Simulation summary

[r2SCAN+rVV10] (001)-oriented ferroelectric KNbO₃ film (P4mm) sandwiched between short-circuited iridium-terminated IrAl(001) electrodes, 16 cation planes thick, ending in NbO2 below and KO above, CsCl-type IrAl strained to fit the film, abrupt single-domain model, polarized toward the top interface, reached by spontaneous reversal from the opposite polarity, at the interface that the polarization points toward (remark: not checked against measurements; the electrode is strained by up to 6.1%): d_int (last cation plane of the film to first plane of the electrode) = 2.56 Å, first-layer buckling of the electrode = 0.22 Å, electrode Bader charge (half nearest the interface) = 0.25 e/nm², average net Bader charge of the outermost O in the film = -1.12 e, Δz_max of the film's O beyond its outermost cations = 0.26 Å